Q: What does HSE06 give for Tc on Ga's site in InGaZnO4 (P2/m) (Ga and Zn ordered in rows, charge +2, spin 1, about Cs symmetry)?
A: The net spin on all the Ga atoms is 0.01 electrons, the net spin on all the In atoms is 0.01 electrons, the net spin on all the O atoms is 0.49 electrons, the net spin on all the Tc atoms is 1.49 electrons and the net spin on all the Zn atoms is 0.01 electrons.